Calculated properties

AuGaS2 (I-42d, No. 122) / DFT-r2SCAN / lowest zone-center optical phonon frequency (negative if imaginary): -46.54 cm^-1
Ga3Al2Bi3Sb2 (C2, No. 5), (001) biaxial strain, ε_∥ = +2.4%, ε_⊥ = 0 / sX-LDA / computed bandgap: 0.0 eV
Si5C (P-6m2, No. 187) / GFN1-xTB (tight binding) / volume: 18 A^3/atom
ZrTaRu2 (Fm-3m, No. 225) / HISS / computed bandgap: 0.0 eV
MgLaLuSiO6 (R3, No. 146) / DFT-r2SCAN / ε(0): 20
Li4HgN2 (R-3m, No. 166) / mBJ / direction-averaged hole mass m_h (harmonic mean): 1.338 m_e
antiperovskite Co3MgC (Pm-3m) / PBEsol+SOC / density of states within about 0.4 eV of the Fermi energy: 0.925 states/eV per atom / maximum spin magnetic moment on a single atom: 0.372 Bohr magnetons / highest atom-resolved orbital moment m_L in absolute value: 0.043 Bohr magnetons
KAgF6 (R-3m, No. 166) / r2SCAN+D4 / direction-averaged hole mass m_h (harmonic mean): 3.942 m_e
TiCuGe (P4/nmm) / DFT-HSE06 / computed bandgap: 0.0 eV
bismuthinite (Bi2S3), [001] axis strained uniaxially by -0.8% / r2SCAN+D3(BJ) (remark: without LO-TO splitting) / ω_max(Γ): 306 cm^-1
ZrTaTiSi6 (P2, No. 3) / DFT-PBEsol / lowest zone-center optical phonon frequency (negative if imaginary): 113.0 cm^-1 / dimensionless electron–phonon coupling λ_el-ph: 0.249 / electronic mean free path at T = 300 K: 14.36 nm
CaMgSe2 (R3m, No. 160) / vdW-DF-C09 / lowest zone-center optical phonon frequency (negative if imaginary): 105.7 cm^-1
SrPd (R-3m, No. 166) / DFT-r2SCAN (remark: doubtful) / average electron speed at the Fermi level: 2.988 10⁵ m/s
TaWCu2 (Pm, No. 6) / DFT-HSE06 (remark: without LO-TO splitting) / ω_max(Γ): 255 cm^-1
BaZnTiSe4 (P4/nbm, No. 125) / DFT (LDA) / enthalpy of formation: -1.2 eV/atom
Cs2SeF2Br2Cl2 (Fmmm, No. 69) / DFT-PBEsol / volume: 30 A^3/atom
Ni2Ge (P6_3/mmc, No. 194), (0001) biaxial strain, ε = -2% / MS-PBEl / volume: 11 A^3/atom
ordered In0.5Al0.5P (R3m, No. 160), (11-20) biaxial strain, ε = +1% / DFT (LDA) / strain energy: 2.190 meV per atom / average in-plane stress (tensile positive): 1.555 GPa
NiCuAl2 (P-6m2, No. 187) / DFT-PBEsol / enthalpy of formation: -0.3 eV/atom
MnFeSe2 (P-4m2), on the lattice of MnFeS2 / rVV10 (remark: doubtful) / density of states within about 0.2 eV of the Fermi energy: 0.614 states/eV per atom / average electron speed at the Fermi level: 0.922 10⁵ m/s / spin polarization ratio near the Fermi energy: 47.66 % / maximum spin magnetic moment on a single atom: 2.959 Bohr magnetons
Ag2SiS3 (Cc) / DFT-HSE06 / enthalpy of formation: -0.5 eV/atom
GdYIr3Ga (R3m, No. 160), P = 12 GPa / PET-OMat-S (machine-learned potential) / lowest zone-center optical phonon frequency (negative if imaginary): 57.48 cm^-1
ordered In0.125Ga0.875Sb (R3m, No. 160) / PET-OMat-S+D3(BJ) (machine-learned potential) / volume: 30 A^3/atom
Sc4Co (I4/m, No. 87), (100) biaxial strain, ε_∥ = +1%, ε_⊥ = 0 / DFT-r2SCAN / ⟨d_NN⟩: 2.706 angstrom / minimum distance from Co to its nearest neighbors: 2.705 angstrom / longest Co bond length in the first coordination shell: 2.707 angstrom